Calculated properties

Compound; Space group; Case; Method; Remark; Result
bare TiN(100); -; "reaction ethanedithiol → C2H5S2* + H* (by S-H scission, with the H going to the surface's N; ethanedithiol = 1,2-ethanedithiol), 1.16 nm² cell"; r2SCAN+rVV10; -; "Bader charge on the reacting Ti atom in the transition state 1.84 e; Bader charge on the reacting N atom in the transition state -1.75 e; Bader charge on the reacting S atom in the transition state -0.39 e; Bader charge on the reacting H atom in the transition state 0.26 e"
the reaction SiH3Cl* → SiH2Cl* + H* on Si-terminated TiSi(210) (axes b < c < a); -; -; optB88-vdW//rev-vdW-DF2; not checked against measurements; reaction energy with each species adsorbed separately -0.01 eV
OH-terminated m-HfO2(-111) (terminal OH: 2.3 nm⁻², bridging OH: 2.3 nm⁻²); -; "surface O atom (bonded to 2 Hf, and to Mo of the adsorbate; 0.5 Å below the adsorbate-free surface's top heavy atom) beside intact adsorbed MoOCl4, adsorbate coverage of 0.76 per nm²"; PBEsol ΔSCF on r2SCAN+rVV10 geometries; "its lab check passed, but had no case like this; partly dissociated, with a bond stretched by over 18%; a bond of the surface opens"; "binding energy Eb of the oxygen 1s level with respect to the vacuum level of the surface without adsorbates (calibrated to one measured line) 536.26 eV; ΔBE(O 1s) vs. the substrate peak 0.92 eV"
CH3NC(CH3)NCH2 adsorbed on Ru/Si-terminated CsCl-type RuSi(110); -; -; RPBE//rev-vdW-DF2; the same calculation in rev-vdW-DF2 missed its lab check on binding energies; "adsorption free energy in the harmonic approximation at 200 °C and 10 Pa 0.55 eV; adsorption free energy in the harmonic approximation at 300 °C and 10 Pa 0.86 eV; adsorption free energy in the harmonic approximation at 400 °C and 10 Pa 1.16 eV"
Ni3Al; Pm-3m; H trapped at a vacancy of Ni; r2SCAN; "not checked against measurements; run without spin, though r2SCAN would give the crystal moments"; "common logarithm of the vacancy content per matrix atom that puts half of the H in H–vacancy complexes at 100 °C -4.7; common logarithm of the vacancy content per matrix atom that puts half of the H in H–vacancy complexes at 400 °C -3.0; common logarithm of the vacancy content per matrix atom that puts half of the H in H–vacancy complexes at 800 °C -2.3"
bare Mo(110); -; "reaction Mo(MeCp)(CO)2(NO) → O* + C8H7MoNO2* (Mo(MeCp)(CO)2(NO) = dicarbonyl(methylcyclopentadienyl)(nitrosyl)molybdenum) at a full inhibitor layer of bis(dimethylamino)dimethylsilane (bound by SiMe2(NMe2)2 → SiC6H17N2* + ½ H2; 2.0 per nm²), 1.54 nm² cell, gas at 10 Pa"; transition-state theory on optB88-vdW//r2SCAN+rVV10; "not checked against measurements; a spectator ligand has slipped on or left its metal; from a constrained structure, not a true saddle; the inhibitors move aside, over an unknown barrier; the top may be a constrained point on the way into the layer; with estimated vibrations"; log kb (base 10, backward reaction, s⁻¹) at 250 °C -10.4
Al-doped SiGe (F-43m, 6.25% of Si sites substituted, 1.5×10²¹ cm⁻³); -; ordered alloy, periodically repeated neutral dopants, lattice constants fixed at the undoped r2SCAN values, no SOC; LAK on r2SCAN geometries; not checked against measurements; "distance of the Fermi level below the top of the valence band when as many holes are added to the undoped host's rigid bands 0.442 eV; DOS at the Fermi level in the rigid-band approximation (undoped host, same hole density) 5.6e+21 per eV per cm³"
Li2PdAl; F-43m; -; HSE06; not checked against measurements; "areal ballistic conductance for transport normal to the (001) plane 0.942 ×10¹⁵ S/m²; areal ballistic conductance for transport normal to the (110) plane 0.895 ×10¹⁵ S/m²; areal ballistic conductance for transport normal to the (111) plane 0.917 ×10¹⁵ S/m²; average Sharvin conductance per unit area over all plane orientations 0.917 ×10¹⁵ S/m²"
La/Ta co-substituted Pca2₁ HfO2 (La on 3.12% of cation sites, Ta on 3.12% of cation sites); -; zero stress, one Hf30LaTaO64 SQS supercell, coherent switching path through the t-phase; r2SCAN+rVV10; -; "mean anion travel with respect to the cation sublattice 0.570 Å; mean effective charge of an anion over its switching displacement -1.95 e"
α-cristobalite SiO2(101) with a single-silanol density of 4.9 × 10^14 cm⁻²; -; etch step (*O)3Si(OH) + HF(g) → (*O)2SiF(OH) + *OH (HF breaking the Si-O back bond), surface unit cell of 1.63 nm²; HSE06-D3(BJ)//r2SCAN+rVV10; "r2SCAN+rVV10 missed its lab check on barriers; a higher saddle may lie on the way"; "activation energy from the adsorbed state 1.43 eV; transition-state energy relative to the separated reactants 0.76 eV; activation barrier in the reverse direction 0.58 eV"
Σ3 [1-10] asymmetric tilt grain boundary joining the (11-1) and (-1-15) planes in rocksalt TiC; -; -; r2SCAN; not checked against measurements; work of separation, W_sep 4.16 J m⁻²
AlMe3 adsorbed on amorphous Si3N4 with 4.3 F and 4.3 NH per nm²; -; coverage 0.86 per nm², intact; r2SCAN+rVV10; "one small patch, and a learned potential made the glass; the surface is metastable, as it has a lower form"; "E_def,surf 0.24 eV; adsorbate distortion energy 0.25 eV; interaction term of the adsorption energy, with adsorbate and surface in their deformed geometries -1.56 eV; non-local van der Waals contribution to the adsorption energy -0.32 eV"
amorphous-phase InGaZnO4; -; "O atom (bonded to 2 Ga and 1 Zn; 2.77 Å from the defect) at an O vacancy (charge 0; the missing O was bonded to 3 In and 1 Ga; nearest metals In at 1.7 Å, In at 2.2 Å, Ga at 2.2 Å, In at 2.3 Å and Ga at 3.5 Å)"; r2SCAN; "not checked against measurements; a learned potential made the glass; it may ionize in a larger cell; with the core hole its sign may differ"; "initial-state ΔBE(O 1s) vs. the O mean in the defect-free film 0.12 eV; defect-induced initial-state shift in the O 1s binding energy of the same atom 0.44 eV"
amorphous In-Ga mixed oxide with a molar In-to-Ga ratio of 1:1; -; Ga atom (bonded to 4 O at 1.81 to 1.89 Å) (the lower in coupling of 2 such), undefected host, quenched structure no. 2; r2SCAN with semicore states; "such values missed their lab check; a learned potential made the glass"; C_Q(⁷¹Ga) -28.1 MHz
reaction Al(N(CH3)2)2(Cp)* → Al(N(CH3)2)2* + (Cp)* on Al-terminated θ-CuAl2(001); -; -; rev-vdW-DF2; this method missed its lab check; "activation barrier relative to the adsorbed reactant 0.64 eV; transition-state energy relative to the gas-phase reactant -1.97 eV"
fourth intermediate in the aqueous cleavage of the Si-N bond of Si(NH2)F2-NH2 (a cluster model of silicon nitride) by H3PO4; -; "3 further explicit waters, etchant at 1 mol/L, associative path; at this point: adduct"; ωB97M-V/SMD//B3LYP-D4; -; "Wiberg bond index (WBI) for the Si-N bond to the departing group 0.50; IAO partial charge of the central Si 1.97 e; IAO partial charge of the leaving nitrogen atom -0.77 e; Wiberg bond index of the newly formed Si–O bond 0.70"
Ta(CH3C(CH2)CH3)F4* → TaF4* + CH3C(CH2)CH3* on the Al-terminated Al3Ta(110) surface; -; -; rev-vdW-DF2; this method puts whole depositions too far uphill; reaction energy with each species adsorbed separately 0.07 eV
reaction Ir(C2H4)2(acac)(g) + 3 NH3(g) → Ir(s) + 2 C2H4(g) + 3 HCN(g) + 2 CO(g) + 13/2 H2(g); -; acac: acetylacetonate; CCSD(T) with measured sublimation enthalpies; -; enthalpy change of the reaction at 298 K 6.88 eV
W(110) with its terrace covered by 8.0 O per nm²; -; etch step *WO2 + *O → WO3(g) (the W is an adatom, and takes O from the terrace), surface unit cell of 1.13 nm²; transition-state theory on RPBE//r2SCAN+rVV10; "not checked against measurements; a higher saddle may lie on the way; the products lie above the transition state"; "log10[k(25 °C)/s⁻¹] for crossing the barrier 0.2; log10[k(250 °C)/s⁻¹] for crossing the barrier 5.8; log10[k(600 °C)/s⁻¹] for crossing the barrier 8.8"
a-In–Ga–Zn–O with cation ratio In:Ga:Zn = 3:1:2; -; "O atom (bonded to 2 In and 2 Ga; to 2 In and 1 Ga without the defect; 2.67 Å from the defect) at interstitial H (charge -1; as a hydroxyl; nearest metals Ga at 2.4 Å, In at 2.6 Å, Zn at 2.7 Å, In at 2.7 Å and In at 2.9 Å)"; r2SCAN; "such values missed their lab check; a learned potential made the glass; metals trap two of the electrons, and in HSE06 such forms are almost never as stable as charge +1; includes a lasting rearrangement of the glass; the sign means little, as η is near 1"; "¹⁷O quadrupole coupling C_Q (eQV_zz/h) 3.13 MHz; quadrupole asymmetry parameter η 0.91"
Ir monomer on Ag(111); -; -; r2SCAN+rVV10; this method missed its lab check on barriers; adatom migration barrier for hopping in the most favorable direction 0.035 eV
polar orthorhombic (Pca21) Hf0.5Zr0.5O2 with Sb on 12.5% of the cation sites and compensating vacancies on 3.12% of the O sites; -; stress-free, one quasi-random Hf14Zr14Sb4O62 cell, uniform polarization reversal with oxygen crossing the cation planes, through Pbcm; PBEsol; not checked against measurements; "ΔEsw (switching barrier) 164.2 meV per formula unit; ΔE between final and initial polarization states, E_final − E_initial, with dopants kept on their original sites 31.6 meV per formula unit; Ps along c (ΔP/2) 74.5 μC cm⁻²"
RuH(PF2)(PF3)2/Ru(0001); -; -; rev-vdW-DF2; -; "adsorbate net charge from Bader charge analysis -0.38 e; adsorbate-induced work function change, one adsorbate per 1.59 nm² 0.41 eV; highest harmonic vibrational frequency of the adsorbate 1353 cm^-1"
amorphous In-Zn mixed oxide with a molar In-to-Zn ratio of 5:1; -; "In atom (bonded to 6 O; 3.87 Å from the defect) at an O vacancy holding one H (charge +1; as H on metal; the missing O was bonded to 3 In and 1 Zn; nearest metals In at 2.0 Å, Zn at 2.5 Å, In at 2.6 Å, In at 2.8 Å and In at 3.0 Å)"; r2SCAN; "such values missed their lab check, which had only other elements; a learned potential made the glass"; "¹¹⁵In nuclear quadrupole coupling constant (C_Q) 232 MHz; quadrupole asymmetry parameter η 0.40"